formula & space group & system & functional & remark & ω$_{max}$(Γ) [cm^-1] \\
\hline
Hf$_{3}$Fe$_{4}$Sn & R$\bar{3}$m & - & MACE-MPA-0 (machine-learned potential) & without LO-TO splitting & 224 \\
VCuSn$_{2}$ & P4/mmm & - & PET-OMat-S (machine-learned potential) & not the ground state; without LO-TO splitting & 214 \\
AuNi4In & P-6m2 & - & SevenNet-l3i5 (machine-learned potential) & without LO-TO splitting & 240 \\
Ta$_{4}$ReWMnV & Pmm2 & - & PET-OMat-S (machine-learned potential) & without LO-TO splitting & 258 \\
Ti$_{2}$CoAl & I4/mmm & - & PET-OMat-S (machine-learned potential) & without LO-TO splitting & 332 \\
AgH & P6$_{3}$mc & - & optB88-vdW & without LO-TO splitting & 947 \\
MnFe4Co2Ni & I4/mmm & - & MACE-MPA-0 (machine-learned potential) & without LO-TO splitting & 274 \\
Ti$_{5}$MoCo$_{4}$ & P4/mmm & - & EAM (force field) & without LO-TO splitting & 268 \\
Ba$_{2}$YBiO$_{2}$Te$_{3}$ & Cm & - & MACE-MPA-0 (machine-learned potential) & without LO-TO splitting & 520 \\
hexagonal close-packed Ru & - & under biaxial strain of -1.6% in the (0001) plane & DFT (PBEsol) & without LO-TO splitting & 259 \\
PbSi$_{8}$C & R3m & - & PET-OMat-S (machine-learned potential) & without LO-TO splitting & 730 \\
KTaSe$_{2}$ & P6$_{3}$/mmc & - & DFT (PBEsol) & without LO-TO splitting & 267 \\
TlLiHgTe2 & I-4m2 & - & AM05 & without LO-TO splitting & 272 \\
Sr$_{2}$Se$_{3}$ & P$\bar{1}$ & - & PET-OMAD-S (machine-learned potential) & without LO-TO splitting & 164 \\
MnCoPd$_{2}$Ni$_{2}$ & P2/m & - & DFT (PBEsol) & without LO-TO splitting & 281 \\
Pd$_{2}$Pt$_{2}$Ni$_{7}$ & C2/m & - & EAM (force field) & without LO-TO splitting & 264 \\
PtCo3Ni & R3m & - & PET-OMat-S (machine-learned potential) & without LO-TO splitting & 267 \\
C20H8N2S4 & P21 & at 6 GPa & rVV10 & without LO-TO splitting & 3241 \\
Ca$_{8}$Zn$_{6}$CdGa & Cmmm & - & PET-OMat-S (machine-learned potential) & without LO-TO splitting & 183 \\
CaLa$_{2}$RhO$_{6}$ & R$\bar{3}$ & - & DFT (PBEsol) & without LO-TO splitting & 654 \\
AgAu$_{2}$InSn$_{2}$ & P$\bar{4}$m2 & - & SevenNet-0 (machine-learned potential) & without LO-TO splitting & 125 \\
Co4Pt3Ni & Immm & - & SevenNet-l3i5 (machine-learned potential) & without LO-TO splitting & 259 \\
Zr$_{3}$IrCoNiAl$_{3}$ & P$\bar{6}$ & - & SevenNet-0 (machine-learned potential) & without LO-TO splitting & 278 \\
Sc$_{3}$PtCu$_{2}$ & P4/mmm & - & MACE-MPA-0 (machine-learned potential) & without LO-TO splitting & 201 \\